GGA-PBEsol predicts that GeBi2Se4 (R-3m) (under +0.8% of biaxial strain in the (0001) plane (on the ordered crystal's own axes)) has a mean density of states in a window of roughly ±0.4 eV centred on EF of 0.454 states/eV per atom.
MS2 gives TiCoAl5 (P4/mmm) a mean density of states in a window of roughly ±0.4 eV centred on EF of 0.403 states/eV per atom.
mBEEF gives the neutral point defect V_Zr in In9Zr2 (P-3) (calculated in a cell of 33 atoms) a mean density of states in a window of roughly ±0.4 eV centred on EF of 0.395 states/eV per atom.
rev-vdW-DF2 gives fluorite-type cobalt disilicide a mean density of states in a window of roughly ±0.4 eV centred on EF of 0.378 states/eV per atom.
HSE gives the neutral point defect C_i in In9Mg2Sr (P4/mmm) (calculated in a cell of 24 atoms) a mean density of states in a window of roughly ±0.4 eV centred on EF of 0.361 states/eV per atom.
r²SCAN+rVV10 gives the point defect Ta_Hf (site 2 of 3) in Hf3InTi (Cmcm) (16.7% Ta-doped) a mean density of states in a window of roughly ±0.4 eV centred on EF of 0.885 states/eV per atom.
GGA-PBEsol gives B substituting for C in γ-MoC (P-6m2) (1 in 18) a mean density of states in a window of roughly ±0.4 eV centred on EF of 0.269 states/eV per atom.
GGA-PBEsol gives the neutral point defect V_F (next to 2 Ca) in AgCaF6Rb2 (P4/mmm) (calculated in a cell of 30 atoms) a mean density of states in a window of roughly ±0.4 eV centred on EF of 0.171 states/eV per atom.
OFR2 gives the point defect Pt_Ni (site 1 of 3) in Ca2Ni3P4 (P-4m2) (substitution level 1/12) a mean density of states in a window of roughly ±0.4 eV centred on EF of 0.496 states/eV per atom.
MVS predicts that AlCuGa4O8 (F-43m) has a mean density of states in a window of roughly ±0.4 eV centred on EF of 0.496 states/eV per atom.
HSE predicts that a neutral H interstitial in Hf2ZrInC (P4/mmm) (30-atom cell) has a mean density of states in a window of roughly ±0.4 eV centred on EF of 0.379 states/eV per atom.
r²SCAN+SOC predicts that the point defect Zr_Sr in CaInNSr2 (P4/mmm) (substitution level 1/16) has a mean density of states in a window of roughly ±0.4 eV centred on EF of 0.685 states/eV per atom.
PBEsol+SOC gives the point defect Na_Mg in spinel Mg2O4V (substitution level 1/8) a mean density of states in a window of roughly ±0.4 eV centred on EF of 0.362 states/eV per atom, a total spin moment per cell of 3.001 μB, a maximum atom-resolved spin moment of 0.878 μB and a maximum on-site orbital magnetic moment (absolute value) of 0.020 μB.
HSE predicts that the neutral point defect Sc_Mg in AlAu4Mg2Sc (R-3m) (calculated in a cell of 32 atoms) has a mean density of states in a window of roughly ±0.4 eV centred on EF of 0.300 states/eV per atom.
GGA-PBEsol gives Hg substituting for B in BaB2VO6 (R-3) (1 in 8) a mean density of states in a window of roughly ±0.4 eV centred on EF of 0.241 states/eV per atom, a DOS spin polarization near EF of 93.42 %, a total spin moment per cell of 3 μB and a maximum atom-resolved spin moment of 0.913 μB.
HSE gives Pb substituting for In (next to 2 In and 8 Sb) in In6AsSb5 (P4mm) (1 in 12) a mean density of states in a window of roughly ±0.4 eV centred on EF of 0.269 states/eV per atom.
r²SCAN predicts that YGaAl2 (P4/mmm) has a mean density of states in a window of roughly ±0.4 eV centred on EF of 0.322 states/eV per atom.
GGA-PBEsol gives PdPtSe4 (P2_1/c) a mean density of states in a window of roughly ±0.4 eV centred on EF of 0.578 states/eV per atom, an isotropic shear modulus μ (Hill approximation) of 29.39 GPa, an isotropic Young's modulus in the Voigt–Reuss–Hill (VRH) scheme of 81.05 GPa, a ν (Hill average) of 0.379, a longitudinal sound velocity vl (polycrystalline) of 4.119 km s⁻¹ and a polycrystalline transverse sound velocity of 1.820 km s⁻¹.
LDA predicts that a neutral O vacancy (next to 4 Mg and 2 Mn) in Mg6CrMnO8 (P4/mmm) (32-atom cell) has a mean density of states in a window of roughly ±0.4 eV centred on EF of 0.144 states/eV per atom, a DOS spin polarization near EF of -22.25 %, a total spin moment per cell of 16.84 μB and a maximum atom-resolved spin moment of 4.517 μB.
r²SCAN predicts that Fe25Ir2 (I4/mmm) (middle impurity pair) has a mean density of states in a window of roughly ±0.4 eV centred on EF of 1.540 states/eV per atom.
vdW-DF2 gives Fe12GaSn (P2/m) a mean density of states in a window of roughly ±0.4 eV centred on EF of 0.937 states/eV per atom, a DOS spin polarization near EF of -1.50 % and a maximum atom-resolved spin moment of 2.351 μB.
HSE gives AuGa3Sc4 (Pmm2) a mean density of states in a window of roughly ±0.4 eV centred on EF of 0.556 states/eV per atom.
HSE gives the neutral point defect V_Al (next to 9 Al and 3 Cu) in Al10CuMo (P-1) (calculated in a cell of 36 atoms) a mean density of states in a window of roughly ±0.4 eV centred on EF of 0.394 states/eV per atom.
HSE gives the point defect Se_Te in IST (P-3m1) (substitution level 1/8) a mean density of states in a window of roughly ±0.4 eV centred on EF of 0.281 states/eV per atom.
GGA-PBEsol gives AsCu2LaP (Cmcm) a mean density of states in a window of roughly ±0.4 eV centred on EF of 0.358 states/eV per atom and a mixing energy relative to LaCu2P2 and LaCu2As2 in the I4/mmm structure of 0.656 meV per atom.
vdW-DF-cx predicts that the neutral point defect V_Ge in AgBaGeMg2 (I4mm) (calculated in a cell of 25 atoms) has a mean density of states in a window of roughly ±0.4 eV centred on EF of 0.478 states/eV per atom.
HSE predicts that Au7Ca (Fm-3m) has a mean density of states in a window of roughly ±0.4 eV centred on EF of 0.291 states/eV per atom.
r²SCAN gives the point defect Ni_Rh in Pt2RhZn (Cmmm) (substitution level 1/8) a mean density of states in a window of roughly ±0.4 eV centred on EF of 0.722 states/eV per atom.
GGA-PBEsol predicts that the neutral point defect V_In (next to 3 N and 1 P) in Al2In4N3P3 (Cm) (calculated in a cell of 36 atoms) has a mean density of states in a window of roughly ±0.4 eV centred on EF of 0.243 states/eV per atom.
N12 predicts that GeIrMn2Sc3Sn2 (Pm) has a mean density of states in a window of roughly ±0.4 eV centred on EF of 0.816 states/eV per atom, a DOS spin polarization near EF of -34.44 %, a maximum atom-resolved spin moment of 2.546 μB and a mixing energy relative to Sc3Mn2IrGe3 and Sc3Mn2IrSn3 in the Amm2 structure of 21.95 meV per atom.
HSE12s predicts that Mo13Ti3 (Amm2) has a mean density of states in a window of roughly ±0.4 eV centred on EF of 0.556 states/eV per atom.
r²SCAN+SOC gives the neutral point defect V_Mg (site 3 of 3) in Au4GeMg5 (P4/mmm) (calculated in a cell of 40 atoms) a mean density of states in a window of roughly ±0.4 eV centred on EF of 0.269 states/eV per atom.